{"formula": "Co2CuAl", "case": "(001) film, about 8 Å thick (on the ordered crystal's own axes)", "xc": "WC", "density of states within about 0.2 eV of the Fermi level [states/eV per atom]": 1.026, "spin polarisation near the Fermi level [%]": -47.26, "largest spin moment on one atom [μB]": 1.360}
{"formula": "YAlO3", "sg": "No. 167", "case": "(11-20) surface plane, 10.5 Å film", "xc": "DFT-LDA", "remark": "doubtful: it includes the strain energy of another functional's geometry", "surface energy [J/m2]": 1.81}
{"formula": "chalcopyrite CuGaSe2", "case": "(110) surface plane, 7.9 Å film", "xc": "GGA-PBEsol", "electron affinity [eV]": 4.06, "experiment": "CuGaSe2 (I-42d): electron affinity = 4 eV"}
{"formula": "AgAl", "sg": "No. 166", "case": "(10-11) surface plane, 10.2 Å film", "xc": "DFT-LDA", "remark": "doubtful: it includes the strain energy of another functional's geometry", "surface energy [J/m2]": 1.11}
{"formula": "Pb2ZrTiO6", "sg": "No. 25", "case": "neutral O vacancy (next to 2 Zr), 30-atom cell, from the pure elements", "xc": "MACE-MPA-0 (machine-learned potential)", "remark": "doubtful: it relaxed to a cell whose proportions differ from the given one's by over 8%", "defect formation energy [eV]": 5.34}
{"formula": "AgAlSeTe", "sg": "No. 24", "case": "neutral Al antisite on the Te site, 32-atom cell, from the pure elements", "xc": "PBE+D3", "remark": "doubtful: it includes the strain energy of another functional's geometry", "defect formation energy [eV]": 2.80}
{"formula": "B2 RuAl", "case": "neutral Ru vacancy, 32-atom cell", "xc": "r²SCAN", "density of states within about 0.4 eV of the Fermi level [states/eV per atom]": 0.657}
{"formula": "TiNbCu2", "sg": "P4mm", "case": "(110) surface, 4.4 Å film", "xc": "GGA-PBEsol", "work function [eV]": 4.30}
{"formula": "LiZnP", "sg": "F-43m", "case": "neutral P-on-Zn antisite, 24-atom cell", "xc": "PBE+D3(BJ)", "remark": "doubtful", "net spin moment of the cell [μB]": 0.318, "largest spin moment on one atom [μB]": 0.096}
{"formula": "CuBr2", "sg": "No. 12", "case": "substitutional Al on the Cu site, under -0.8% of biaxial strain in the (001) plane, 25% Al", "xc": "PBE+D3(BJ)", "lattice constant a [Å]": 7.109, "lattice constant b [Å]": 3.452, "lattice constant c [Å]": 7.159, "mean distance from the doped site to its 4 nearest neighbours [Å]": 2.437, "change in volume per atom [%]": 2.460}
{"formula": "Ga3SeS2", "sg": "C2/m", "case": "sheet, 3 layers", "xc": "PBE+D3(BJ)", "ionization energy [eV]": 5.59}
{"formula": "Mo6CoIr", "sg": "No. 200", "xc": "GGA-PBE", "density of states within about 0.4 eV of the Fermi level [states/eV per atom]": 1.159, "spin polarisation near the Fermi level [%]": -7.92, "largest spin moment on one atom [μB]": 1.187}
{"formula": "ZrTiSi2", "sg": "No. 31", "xc": "GGA-PBEsol", "volume [Å³/atom]": 15.9}
{"formula": "HfZrAl6", "sg": "No. 63", "xc": "SCAN", "remark": "doubtful: it includes the strain energy of another functional's geometry", "energy of mixing from ZrAl3 and HfAl3 in the Fmmm structure [meV/atom]": 0.923}
{"formula": "β-CuCl", "case": "(11-20) surface plane, 3.8 Å film", "xc": "PW91", "ionization energy [eV]": 4.93}
{"formula": "Al4PBi2Sb", "sg": "No. 121", "xc": "PBEsol+D3", "mean electron mass [m_e]": 0.26}